We ran binary-encounter-Bethe (BEB) theory on G0W0 levels//ωB97X-D3(BJ) on gaseous AlH2(hmds) (name: (bis(trimethylsilyl)amido)dihydridoaluminium) (remark: not checked against measurements) and found that its Maxwellian electron-impact ionization rate coefficient at Te = 2 eV is 7.2e-16 m³/s, its Maxwellian electron-impact ionization rate coefficient at Te = 3 eV is 6.3e-15 m³/s, its Maxwellian electron-impact ionization rate coefficient at Te = 5 eV is 4.4e-14 m³/s and its Maxwellian electron-impact ionization rate coefficient at Te = 10 eV is 2.3e-13 m³/s.

When gaseous IrI4 (name: iridium tetraiodide) is calculated with binary-encounter-Bethe (BEB) theory on G0W0 levels//ωB97X-D3(BJ) (remark: not checked against measurements), the Maxwellian electron-impact ionization rate coefficient at Te = 2 eV is 1.9e-15 m³/s, the Maxwellian electron-impact ionization rate coefficient at Te = 3 eV is 1.2e-14 m³/s, the Maxwellian electron-impact ionization rate coefficient at Te = 5 eV is 6.5e-14 m³/s and the Maxwellian electron-impact ionization rate coefficient at Te = 10 eV is 2.7e-13 m³/s.

When gaseous HfHCl (name: chlorohydridohafnium) is calculated with binary-encounter-Bethe (BEB) theory on G0W0 levels//ωB97X-D3(BJ) (remark: not checked against measurements; spin-contaminated), the Maxwellian electron-impact ionization rate coefficient at Te = 2 eV is 9.9e-16 m³/s, the Maxwellian electron-impact ionization rate coefficient at Te = 3 eV is 5.2e-15 m³/s, the Maxwellian electron-impact ionization rate coefficient at Te = 5 eV is 2.4e-14 m³/s and the Maxwellian electron-impact ionization rate coefficient at Te = 10 eV is 9.3e-14 m³/s.

When gaseous RuOBr2 (name: dibromooxoruthenium) is calculated with binary-encounter-Bethe (BEB) theory on Hartree-Fock orbitals with an ωB97M-V threshold (remark: not checked against measurements; Hartree-Fock's electronic state differs from DFT's, so it's rougher; a ground state's spin is unsure), the Maxwellian electron-impact ionization rate coefficient at Te = 2 eV is 2.9e-16 m³/s.